Computed values

ordered In$_{0.5}$Ga$_{0.5}$AlO$_3$ (space group Cm), +3% biaxial strain in the (100) plane by PBEsol => electron effective mass 0.28 m_0
Cs2PbCdBr6 (space group Pmm2) by r2SCAN+rVV10 (remark: doubtful) => electron effective mass 0.32 m_0
Cu$_3$Cl$_2$Br (space group I4/mmm) by PBE => electron effective mass 0.24 m_0
ordered W$_{0.5}$Mo$_{0.5}$S$_2$, 2D sheet by PBE => electron effective mass 0.40 m_0
cubic perovskite CaTiO$_3$ by LDA (VWN) => electron effective mass 0.51 m_0
LiAgF4 (space group P21/c) by r2SCAN+D3(BJ) (remark: doubtful) => electron effective mass 4.67 m_0
ZnMgBr2I2 (space group Pmm2) by PBE+D3(BJ) => electron effective mass 0.31 m_0
GaScInN$_3$ (space group P3m1) by PBEsol (remark: doubtful) => electron effective mass 0.16 m_0
Al2AsSb (space group R3m) by PBEsol => electron effective mass 0.11 m_0
Ge8SSe7 (space group Pm), +1.2% shear strain between [010] and [100] by rev-vdW-DF2 => electron effective mass 0.23 m_0
ordered Sc$_{1.5}$Al$_{1.5}$YN$_4$ (space group Cm), -0.8% biaxial strain in the (010) plane by PBE => electron effective mass 0.43 m_0
AlB3P4 (space group P-43m), +4.5% uniaxial strain along [111] by PBE => electron effective mass 0.37 m_0
Ga$_2$AlN$_3$ (space group Cmc2$_1$), -1.6% biaxial strain in the (001) plane by LDA => electron effective mass 0.24 m_0
YInN$_2$ (space group I4$_1$/amd) by MS2 => electron effective mass 0.18 m_0
jadeite (NaAlSi$_2$O$_6$) (space group C2/c), -0.75% biaxial strain in the (001) plane by mBJ => electron effective mass 0.49 m_0
ordered Hf$_{0.5}$Zr$_{0.25}$Ti$_{0.25}$S$_2$ (space group P2/m) by PBE (remark: doubtful) => electron effective mass 0.58 m_0
ZrSi$_3$O$_8$ (space group Fmm2), +3% biaxial strain in the (100) plane by AM05 => electron effective mass 1.60 m_0
Zr2SSe3, sheet by PW91 => electron effective mass 0.33 m_0
Mg$_6$As$_2$BiSb (space group Ama2) by PBE (remark: doubtful: the gap is so narrow that the bands may be inverted) => electron effective mass 0.08 m_0
Rb2Ni3S4 (space group Fmmm) by LAK => electron effective mass 1.08 m_0
Ga3AlIn2N6 (space group P31m) by PBE => electron effective mass 0.15 m_0
GeSi7C8 (space group R3m) by PBE => electron effective mass 0.30 m_0
Na$_2$CO$_3$ (space group P6$_3$/mmc) by r2SCAN => electron effective mass 0.61 m_0
Cu2MnGeS4 (space group Pmn21) by PBE (remark: doubtful: the gap is so narrow that the bands may be inverted) => electron effective mass 1.40 m_0